First-principles data

PBEsol run on wurtzite-type Ga₀.₇₅Sc₀.₂₅N with charge-balanced vacancy concentrations of 4.17% on the cation sublattice and 4.17% on the N sublattice, stress-free, one quasi-random Ga34Sc12N46 cell (remark: not checked against measurements) finished: longitudinal bulk acoustic wave velocity along the c axis, open circuit = 6.76 km/s
LDA run on wurtzite-type Al₀.₈₃Sc₀.₁₇N with charge-balanced vacancy concentrations of 2.08% on the cation sublattice and 2.08% on the N sublattice, stress-free, one quasi-random Al39Sc8N47 cell, uniform polarization reversal through the layered hexagonal structure finished: spontaneous polarization Ps (half the switched charge along c) = 115.3 μC cm⁻²